Calculated properties

PBEsol run on LaYTa2O8 (Cm, monoclinic) finished: energy of mixing from LaTaO4 and YTaO4 in the C2/m structure = 11.27 meV/atom